Computed values

When a free-standing 1.45 nm thick (010) film of orthorhombic platinum silicide in Pnma (number of atomic layers N = 8) is calculated with PBEsol on rescaled r²SCAN geometries (remark: this method missed its lab check on elements' work functions), the work function Φ is 4.95 eV.
When H_i near the m-ZrO₂(001)/a-SiO₂ interface (site in a-SiO₂ at 6.8 Å from interface no. 2, bound to 1 O in the +1 state and to 1 Si in the -1 state) is calculated with HSE06 (remark: one site in one model; shallow levels aren't counted; its depth differs with its charge), the most stable charge state for EF at the valence band maximum of monoclinic ZrO₂ is 1 e and the charge state of lowest formation energy, Fermi level at the CBM of monoclinic ZrO₂ is -1 e.
We ran PBE0-D3(BJ)//ωB97X-D3(BJ) on the gas-phase adduct of Ta(CH₃)(OH)₂Cl₂ with H₂O preceding protonolysis to Ta(OH)₃Cl₂ and CH₄ (multiplicity: singlet) (remark: not checked against measurements) and found that its relative enthalpy at 298 K (vs. separated reactants) is -46.7 kJ mol⁻¹.
We ran rev-vdW-DF2 on the band of the Hf-O stretch of OH bonded to Hf (one mode per cell) at the reacting site after the step O-H* + O-Hf(OH)3* → (O)2Hf(OH)2* + H2O (earlier: HfCl4 binds at O-H and loses Cl as HCl, then H2O replaces the grafted group's Cl with OH, releasing HCl (three times)) on hydroxylated (-111) face of monoclinic-phase HfO₂ with singly coordinated OH at 2.3 nm⁻² and bridging OH at 2.3 nm⁻² (simulation cell of 1.3 nm²) (remark: such values missed their lab check in r2SCAN+rVV10; the product may have lower forms) and found that its harmonic frequency is 667 1/cm.